Calculated properties

| Crystal | Symmetry | Case | Method | Result |
|---|---|---|---|---|
| Ga5AlP4As2 | Pm | Si substituting for P (site 1 of 4), 1 in 8 | r2SCAN+D3(BJ) | substitution energy 1.98 eV |
| HfZrCS | R3m | neutral interstitial S (S_i), 28-atom cell, chemical potentials of the pure elements | GGA-PBEsol | formation energy 5.38 eV |
| Sr2IrN2 | I4/mmm | (001) surface, 12.4 Å film | r2SCAN meta-GGA | density of states within about 0.2 eV of the Fermi level 0.691 states/eV per atom |
| LaGaAl | P63/mmc | Pb-for-Ga substitution (PbGa), substitution level 1/8 | GGA-PBEsol | density of states within about 0.4 eV of the Fermi level 0.625 states/eV per atom |
| Ta2VN3 | R32 | - | r2SCAN meta-GGA | formation energy -1.32 eV/atom |
| Zr3CoSi3 | C2/m | neutral vacancy on the Zr sublattice (VZr) (8-fold site), 42-atom cell, chemical potentials of the pure elements | PET-OMAD-S (machine-learned potential) | formation energy 3.73 eV |
| InRhBr6 | C2 | ultrathin sheet, number of layers: 2 | rev-vdW-DF2 | cleavage energy 0.21 J/m2 |
| PuRh3 | Pm-3m | (111)-oriented surface, d_slab = 4.5 Å | GGA-PBEsol | surface energy 2.08 J/m2 |